r²SCAN gives orthorhombic Mn$_{8}$Sn$_{5}$ (No. 62) (remark: the magnetic order is undecided) a net magnetization of 0.01 μB/atom.

PET-MAD, anharmonic (SCPH), on a structure that the potential relaxed and DFT didn't gives Hf2NbIn (P4/mmm) (temperature: 300) a lowest static mode wavenumber in the superlattice at 300 K from SCPH using a machine-learned force field of 28 1/cm, a static frequency of the softest cell-doubling mode at 300 K (SCPH, machine-learned potential) of 52 1/cm, a degree of anharmonicity at 300 K with zero-point vibrations included (SCPH, ML potential) of 0.15, a MLIP-based SCPH lattice vibrational free energy at 300 K of -47.8 meV atom⁻¹, a minimum T with no imaginary phonon modes (SCPH + MLIP) of 0.0 K and a degree of anharmonicity σ at 300 K from SCPH with a machine-learning interatomic potential, neglecting zero-point vibrations of 0.15.

r2SCAN+rVV10 gives the (010) surface of KBa2O (Cmme) a workfunction of 2.12 eV.

r²SCAN gives the (01-11) surface of Ti2Re (P-3m1) a surface energy of 2.44 J m⁻².